Calculated properties

[GGA-PBEsol] NaLa2TlSeS3 in Pm: atomic volume = 28 A^3/atom
[HSE] rhombohedral Cd1 Mg1 Se1 Te1 in R3m, No. 160: atomic volume = 31 A^3/atom
[PET-MAD-S 1.6 (machine-learned potential)] monoclinic Au3 In2 Pd1 in C2/m, No. 12: atomic volume = 19 A^3/atom
[PET-OMat-S (machine-learned potential)] hexagonal As1 Hf6 Sb2 in P6̄2m, No. 189: atomic volume = 21 A^3/atom